Calculated properties

We ran derived from the RPA on formation and cohesion (on PBEsol's orbitals) on Hg1 Y1 (Pm-3m) and found that its compound formation energy per mercury atom in the random phase approximation is -1.26 eV.
We ran derived from the RPA on formation and cohesion (on PBEsol's orbitals) on Ca1 Hg2 (P6/mmm) and found that its compound formation energy per mercury atom in the random phase approximation is -0.74 eV.